DFT results

When CdHg2STe2 (space group Cmc21) is calculated with r2SCAN, the volume is 31.8 Å³ per atom.